Simulation summary

Formula, Symmetry, System, Theory, Remark, Result
Rh2AsSb, P21/c, -, PET-OMat-S (machine-learned potential), -, ΔEf -0.45 eV/atom
(11-20)-oriented Al2InN4Sc surface, P3m1, slab thickness = 8.3 Å, HSEsol, -, theoretical band-gap energy 2.50 eV
C5NbSi4, P3m1, "neutral silicon monovacancy (site 4 of 4), 70-atom supercell, referenced to the pure elements", optB88-vdW, doubtful: it includes the strain energy of another functional's geometry, formation energy 7.01 eV
Ag2Al15Co3Ni, Cm, -, PBEsol, -, average volume per atom 14.6 Å³/atom
Cr2NiB2, P4/mbm, "C substituting for B, 1 in 16", HSE06, doubtful: it includes the strain energy of another functional's geometry, energy of substitution 1.55 eV
(001)-oriented As2Cd surface, P4_12_12, slab thickness = 15.4 Å, WC, doubtful: it includes the strain energy of another functional's geometry, E_surf 0.32 J/m2
(001)-oriented AgCu3In surface, P-1, slab thickness = 12.1 Å, N12, -, E_vac − EF 3.94 eV
AlMoO8Sr4, Cmmm, -, r²SCAN, -, density of states N(E) averaged over approximately EF ± 0.4 eV 0.170 states/eV per atom; spin polarisation near the Fermi level 94.95 %
CdPb3Sn2Te6, Pm, "neutral tellurium monovacancy (next to 3 Pb and 3 Sn), 24-atom supercell, referenced to the pure elements", PBEsol, -, formation energy 1.88 eV
YIrPtSi2, P4/nmm, "neutral Si vacancy (5-fold site), 40-atom cell", r²SCAN+SOC, -, density of states N(E) averaged over approximately EF ± 0.4 eV 0.335 states/eV per atom
(110)-oriented InZn3 surface, Cmcm, slab thickness = 9.7 Å, PBEsol, doubtful, density of states N(E) averaged over approximately EF ± 0.2 eV 0.359 states/eV per atom
CoGa3Y4, Pmm2, "neutral cobalt-on-gallium antisite defect (site 2 of 3), simulation box of 32 atoms", r²SCAN, doubtful: the result may have an error that comes from the set-up or the analysis, average nearest-neighbor outward relaxation at the defect site 0.018 angstrom